Crystal & Symmetry & Functional & E(VB) − E(VB−1) in the spin channel of the valence-band maximum [eV] & E_VBM − E_VBM(opposite spin) [eV] \\
\hline
Cs2Y2PaSe6 & No. 12 & r²SCAN+rVV10 & 1.83 & 1.74 \\